DFT results

At the optB88-vdW level, orthorhombic TiSiC2 [Pmn2_1] shows a calculated lowest direct bandgap of 1.248 eV. At the SevenNet-l3i5 (machine-learned potential) level, tetragonal SrCaZnN2 [I4mm] shows a formation energy per atom of -0.64 eV per atom. According to MACE-MPA-0 (machine-learned potential), monoclinic ordered Ta0.5Nb0.5As2 [Cm] has a GH of 79.67 GPa, a Young's modulus E in the Hill approximation of 201.7 GPa, an isotropic Poisson ratio (VRH) of 0.266, a vL (polycrystal) of 5.344 km/s, a polycrystalline shear wave velocity of 3.018 km/s and an elastic Debye temperature θD of 380.3 K. At the DD-r2SCANH+SOC level, Au2BrI [P-421m] (+1% uniaxial strain along [110], other dimensions held) shows a calculated lowest direct bandgap of 2.823 eV. At the r2SCAN+D3(BJ)-ATM level, rhombohedral Zr3O [R-3c] shows a D(E) averaged from about 0.4 eV below to about 0.4 eV above EF of 0.520 states/eV per atom. At the PBEsol level, orthorhombic Ag2ZnSiS4 [Pmn2_1] ((001) plane strained biaxially by +2%, remaining dimensions unchanged) (remark: without LO-TO splitting) shows a highest phonon wavenumber at q = 0 (without LO–TO splitting) of 500 1/cm. At the r²SCAN level, Hf3Ir2Cu [P4/mmm] shows a D(E) averaged from about 0.2 eV below to about 0.2 eV above EF of 0.624 states/eV per atom. At the PBEsol level, orthorhombic Ti3Ag5 [Amm2] shows a D(E) averaged from about 0.4 eV below to about 0.4 eV above EF of 0.956 states/eV per atom, a spin polarisation of the electronic states near the Fermi level of 8.61 %, a GH of 36.96 GPa, a Young's modulus E in the Hill approximation of 100.8 GPa, a highest zone-center phonon frequency of the computed cell of 215.2 1/cm and a maximum atom-resolved spin moment of 1.047 Bohr magnetons. At the LDA+SOC level, hexagonal VAl2 [P6/mmm] shows a D(E) averaged from about 0.2 eV below to about 0.2 eV above EF of 1.006 states/eV per atom. According to PBEsol+DMFT, monoclinic Y2Fe2CSi2 [C2/m] (under 1.5 GPa) has a largest paramagnetic-state d-shell local moment at long times of 0.146 Bohr magnetons, a max. instantaneous d moment of 1.697 Bohr magnetons and a quasiparticle mass enhancement of 1.176. At the vdW-DF-cx level, monoclinic calcium aluminum silicon nitride [P2_1] shows a hole effective mass mh* harmonically averaged over directions of 1.711 mₑ. At the r²SCAN level, Na2AgTlCl6 [R3] shows a mean atomic volume of 25.2 Å³ per atom.